Simulation summary

Crystal & Case & Functional & IP [eV] \\
\hline
M-terbium tantalate(010) & 10.9-Å-thick slab & HSE12 & 8.01 \\